DFT results

Calculations on the reaction Ru(chd)(CO)2* + H2 → RuH(CO)2(chd·H)* on amorphous SiO2 with 4.1 OH per nm², carrying the product of Ru(chd)(CO)3 → Ru(chd)(CO)2* + CO (1.45 nm² supercell) with r2SCAN+rVV10 (remark: not checked against measurements; one patch of a glass that a learned potential made; the precursor's own reaction is doubtful; the slab has a lower form) yield an activation barrier (from the adsorbed state) of 1.36 eV, a transition-state energy (relative to the separated reactants) of 1.35 eV and a reaction energy (from the separated reactants to the adsorbed products) of -0.16 eV.